crystal & space group & system & functional & remark & result \\
\hline
cyclo[CCCHCHCH]* to CHCHCHCC* over Si-terminated CoSi$_{2}$(111) & - & - & harmonic transition-state theory on rev-vdW-DF2 & this method missed its lab check on barriers & log10(k$_{1}$/s⁻¹), forward step, T = 200 °C -3.0; log10(k$_{1}$/s⁻¹), forward step, T = 300 °C -0.1; log10(k$_{1}$/s⁻¹), forward step, T = 400 °C 1.9; log10(k$_{rev}$/s⁻¹) at 300 °C 5.0 \\
reaction Ru(Me-amd)(CO)* → Ru(CO)* + Me-amd* on Ru(10-11) & - & Me-amd: N,N'-dimethylacetamidinate & r2SCAN+rVV10//rev-vdW-DF2 & this method puts whole depositions too far uphill; close to its periodic image, so may depend on the cell's size & energy change of the surface reaction, each species adsorbed on its own -0.22 eV \\
MgAu2Ga & P63/mmc & r2SCAN structure & HSE06 + Boltzmann transport with a constant mean free path & the same calculation in r2SCAN missed its lab check; so anisotropic that a polycrystal's value can lie far from the mean & ordinary R$_{H}$ at 295 K (H ∥ a, low-field limit, negative if electron-like) 3.87 ×10⁻¹⁰ m³/C; ordinary part of the weak-field Hall coefficient at 295 K for H//c (R$_{H}$ < 0 if electron-like) 0.769 ×10⁻¹⁰ m³/C; orientation-averaged normal Hall coefficient at 295 K (low field, negative for n-type conduction) 2.84 ×10⁻¹⁰ m³/C \\
clean (111)-oriented platinum surface & - & one impact of a neutral 6.8 eV Xe atom, 45° off-normal incidence, aimed along a line 1.40 Å from one top-layer Pt atom and 1.12 Å from another, substrate temperature 0 K, at the instant of maximum force on the projectile & RPBE on r2SCAN geometries & not checked against measurements; one trajectory, not a mean & PE vs. resting slab + distant projectile 3.59 eV \\
diamond cubic silicon & Fd$\bar{3}$m & Ge on a lattice site next to C in an interstitial position, charge +1, spin 1/2, about Cs symmetry, nucleus: Si with 4 Si at 2.34 to 2.36 Å, 3.31 Å from the atom with the most spin, mean of 2 alike & r2SCAN on HSE06 geometries & sensitive to the k-mesh & net unpaired spin inside the atomic Voronoi polyhedron 0.037 electrons \\
an isolated pair of neutral Fe and Te atoms & - & lowest electronic state found, spin-unrestricted & scalar-relativistic MP2 & unlike r2SCAN's & twice the total spin projection (2S_z) at 1 Å 0.00; twice the total spin projection (2S_z) at 1.3 Å 0.00; twice the total spin projection (2S_z) at 1.4 Å 0.00; twice the total spin projection (2S_z) at 1.5 Å 0.00 \\
layer of adsorbed NH on Si-terminated hexagonal MoSi$_{2}$(10$\bar{1}$1) & - & surface cell area 1.07 nm² & rev-vdW-DF2 & the surface itself rearranges; at best metastable in rev-vdW-DF2 & electron work function at a surface coverage of 18.7 nm⁻² 2.63 eV; average Bader charge per adsorbate at a coverage of 18.7 nm⁻² -1.47 e \\
WO3 & P21/c & As on W's site, with the pure elements as reservoirs & r2SCAN with HSE06 band edges & not checked against measurements & defect formation energy at mid-gap 6.69 eV; most stable charge state with the Fermi level at midgap -1 e \\